With DFT-r2SCAN, we obtain for Y3Ni4Be2B6 (Pmmm) an average volume per atom of 10.9 Å³ per atom.
With DFT-r2SCAN, we obtain for NiCo2Te4 (Fd-3m) an average volume per atom of 20.9 Å³ per atom.